orthorhombic CsNa₂Sb (Pmmn, #59) / hybrid DFT (HSE06) / calculated least direct gap 0.95 eV
FeThRuO6 (P21/m) / r2SCAN+U / energy of formation -2.27 eV/atom
K2MnO3 (I212121) / r2SCAN+U / energy of formation -1.79 eV/atom
tetragonal Mn₂ReO₆ (P4₂/mnm, #136) / DFT (r2SCAN) / volume 10.4 Å³/atom